Calculated properties

tetragonal BeLu2O4 (I4/mmm, tetragonal)
functional: r²SCAN
bulk modulus B: 214 GPa

monoclinic Mg2Cu2O3 (Pm, monoclinic)
functional: r²SCAN
atomic volume: 10.1 Å^3/atom

tetragonal Rh5CoMg2B2 (P4/mbm, tetragonal), (100)-oriented surface
functional: r²SCAN
surface energy: 2.15 J/m^2

hexagonal TiMnTe2 (P63/mmc, hexagonal)
functional: r²SCAN+rVV10
E_f: -0.60 eV/atom

rhombohedral V3MgSi2O8 (R-3m, rhombohedral)
functional: r²SCAN+U
atomic volume: 9.8 Å^3/atom

triclinic Ni2Sr2KO6 (P1, triclinic)
functional: r²SCAN+U
atomic volume: 12.9 Å^3/atom

orthorhombic RuTi2InO5 (Pmma, orthorhombic), spin-restricted
functional: r²SCAN+U
atomic volume: 13.1 Å^3/atom

tetragonal CsO4Cl (I4/mmm, tetragonal)
functional: HSE
calculated E_g (direct): 2.97 eV
bandgap calculated with spin–orbit coupling (SOC): 2.92 eV

tetragonal MnV5Nb2SiB4 (P4/mcc, tetragonal)
functional: r²SCAN
maximum local moment m_max: 1.27 Bohr magnetons
magnetic polarization J: 0.00 T
abs(P(E_F)): 0.00 %
lowest energy among non-FM spin configurations, referenced to FM: -15 meV per magnetic atom

orthorhombic Ga3Er2N5 (Pmn21, orthorhombic), spin-restricted
functional: r²SCAN
density ρ: 8.14 g/cm^3

tetragonal NiAs2O6 (P42/mnm, tetragonal)
functional: r²SCAN+U
magnetization M: 0.00 Bohr magnetons per atom

tetragonal MnHf4Sb2 (I4/mcm, tetragonal)
functional: r²SCAN+DMFT at 600 K with a fixed double counting, paramagnetic
DMFT bandgap E_g in the PM phase: 0.0 eV
DMFT mass enhancement: 1.20
Sommerfeld coefficient γ per formula unit from DMFT: 24.6 mJ/(mol K²)
max. local √⟨m_z²⟩ (DMFT): 2.00 Bohr magnetons
max. long-lived local moment m_z (DMFT, PM phase): 0.45 Bohr magnetons

cubic SnCdLi2 (Fm-3m, cubic)
functional: r²SCAN
density ρ: 5.45 g/cm^3
formation energy with respect to competing phases: 41 meV/atom
electronic DOS g(E_F): 0.32 per eV per atom

triclinic RuSi3 (P-1, triclinic)
functional: r²SCAN
density ρ: 5.04 g/cm^3
formation energy with respect to competing phases: 130 meV/atom
cohesive energy: 5.37 eV/atom
electronic DOS g(E_F): 0.11 per eV per atom

rhombohedral ferroferric oxide (R-3, rhombohedral)
functional: r²SCAN+U
E_f: -1.57 eV/atom
measured: Fe3O4 (Fd-3m): formation enthalpy = -1118.4 kJ/mol, or -1.6559 eV/atom

tetragonal PdTi2Hf2 (I4/mmm, tetragonal), spin-restricted
functional: r²SCAN
shear modulus G: 42.6 GPa
modulus of elasticity: 115 GPa

orthorhombic SiB2O5 (Cmc21, orthorhombic)
functional: r²SCAN
bulk modulus B: 149 GPa

RuRhInSb4 (Pm)
functional: r²SCAN+rVV10
E_f: -0.26 eV/atom

CaSc2Si2 (Pmmn)
functional: r²SCAN
density ρ: 2.70 g/cm^3
formation energy with respect to competing phases: 61 meV/atom
cohesive energy: 4.58 eV/atom
electronic DOS g(E_F): 0.51 per eV per atom

Sr2MoO4 (I4/mmm)
functional: r²SCAN+U
maximum local moment m_max: 1.02 Bohr magnetons
magnetic polarization J: 0.00 T
lowest energy among non-FM spin configurations, referenced to FM: -91 meV per magnetic atom

trigonal Ti8CaNa7Te16 (P-3m1, trigonal)
functional: r²SCAN
density ρ: 5.04 g/cm^3
formation energy with respect to competing phases: 10 meV/atom
cohesive energy: 3.63 eV/atom
electronic DOS g(E_F): 0.27 per eV per atom

hexagonal Rh3Fe2Nb (P-62m, hexagonal)
functional: r²SCAN
atomic volume: 13.9 Å^3/atom

monoclinic Al2GaCuO5 (C2/m, monoclinic)
functional: r²SCAN
E_f: -2.47 eV/atom

K3Ag3P2 (R-3m), (0001) surface
functional: r²SCAN+rVV10
surface energy: 0.38 J/m^2

HfTa2O7 (Pnna)
functional: r²SCAN+rVV10
calculated E_g (direct): 3.41 eV

orthorhombic Zr3O (Imma, orthorhombic), (010)-oriented surface
functional: r²SCAN
work function: 3.66 eV

hexagonal RhMnP (P-62m, hexagonal)
functional: r²SCAN
calculated band gap E_g: 0.00 eV

Na2HgZnBr4 (I-42m), (101) surface
functional: r²SCAN
surface energy: 0.05 J/m^2

hexagonal ordered Zr0.5Ti0.5Mn2 (P63mc, hexagonal), double counting: fixed, bands: r2scan, kelvin: 600
functional: r²SCAN+DMFT at 600 K with a fixed double counting, paramagnetic
DMFT bandgap E_g in the PM phase: 0.0 eV
max. long-lived local moment m_z (DMFT, PM phase): 1.02 Bohr magnetons
max. local √⟨m_z²⟩ (DMFT): 2.34 Bohr magnetons

tetragonal MnV2B2 (P4/mbm, tetragonal)
functional: r²SCAN
E_f: -0.69 eV/atom

orthorhombic Li2B3O4N (Cmc21, orthorhombic)
functional: r²SCAN
calculated E_g (direct): 7.22 eV

monoclinic IrSc2SrO6 (P21/c, monoclinic)
functional: r²SCAN
atomic volume: 12.4 Å^3/atom